We ran transition-state theory on rev-vdW-DF2//r2SCAN+rVV10 on the reaction O-H* + HfCp(NMe2)3 → O-Hf(C5H5)(NMe2)2* + HNMe2 (HfCp(NMe2)3 = (cyclopentadienyl)tris(dimethylamido)hafnium) at a full inhibitor layer of butyl(dimethylamino)dimethylsilane (bound by SiMe2(nBu)(NMe2) + H* → SiC6H15* + C2H7N; 2.5 per nm²), less one molecule per cell, on a-HfO2 (6.7 OH/nm²) (1.19 nm² cell, gas at 10 Pa) (remark: not checked against measurements; one patch of a glass that a learned potential made; with estimated vibrations) and found that its log10 of the net rate per site in s⁻¹ at 150 °C, ignoring competing reactions is -9.4, its log10 of the net rate per site in s⁻¹ at 250 °C, ignoring competing reactions is -8.7 and its log10 of the net rate per site in s⁻¹ at 350 °C, ignoring competing reactions is -8.3. When the reaction [C6H4N3]* + Ru(EtCp)2 → EtCp* + [C6H4N3]Ru(EtCp) (Ru(EtCp)2 = bis(ethylcyclopentadienyl)ruthenium) at a full inhibitor layer of benzotriazole (bound by benzotriazole + NH2* → C6H4N3* + NH3; 3.4 per nm²), less one molecule per cell, on NH2/NH-terminated amorphous Si3N4 (4.3 NH2/nm², 4.3 NH/nm²) (1.16 nm² cell, gas at 10 Pa) is calculated with transition-state theory on optB88-vdW//r2SCAN+rVV10 (remark: not checked against measurements; from a constrained structure, not a true saddle; its edge-sharing tetrahedra may be unusually reactive; one patch of a glass that a learned potential made; the final products' energy is unknown; the slab has a lower form; with estimated vibrations), the log10 of the net rate per site in s⁻¹ at 150 °C, ignoring competing reactions is -50.2, the log10 of the net rate per site in s⁻¹ at 250 °C, ignoring competing reactions is -40.1 and the log10 of the net rate per site in s⁻¹ at 350 °C, ignoring competing reactions is -33.8. When the reaction Ru(tmm)(CO)3 → Ru(tmm)(CO)2* + CO (Ru(tmm)(CO)3 = tricarbonyl(trimethylenemethane)ruthenium) at a full inhibitor layer of benzoic acid (bound by PhCOOH + OH* → C7H5O2* + H2O; 0.7 per nm²) on amorphous SiO2 with a methylated surface, used as a model of SiOCH, having 2.8 Si-CH3 and 1.4 OH per square nanometer (1.45 nm² cell, gas at 10 Pa) is calculated with transition-state theory on HSE06-D3(BJ)//r2SCAN+rVV10 (remark: not checked against measurements; one patch of a glass that a learned potential made; the slab may have a lower form; with estimated vibrations), the log10 of the net rate per site in s⁻¹ at 150 °C, ignoring competing reactions is -14.0, the log10 of the net rate per site in s⁻¹ at 250 °C, ignoring competing reactions is -11.4 and the log10 of the net rate per site in s⁻¹ at 350 °C, ignoring competing reactions is -9.7. We ran transition-state theory on optB88-vdW//r2SCAN+rVV10 on the reaction HfCp(NMe2)3 → C11H22HfN3* + H* (by C-H scission; HfCp(NMe2)3 = (cyclopentadienyl)tris(dimethylamido)hafnium) at a full inhibitor layer of butylamine (bound by BuNH2 → C4H10N* + ½ H2; 6.1 per nm²), less one molecule per cell, on bare (110) face of tungsten (1.48 nm² cell, gas at 10 Pa) (remark: not checked against measurements; from a constrained structure, not a true saddle; the final products' energy is unknown; the inhibitors move aside, over an unknown barrier; with estimated vibrations) and found that its log10 of the net rate per site in s⁻¹ at 150 °C, ignoring competing reactions is -65.3, its log10 of the net rate per site in s⁻¹ at 250 °C, ignoring competing reactions is -54.2 and its log10 of the net rate per site in s⁻¹ at 350 °C, ignoring competing reactions is -46.6.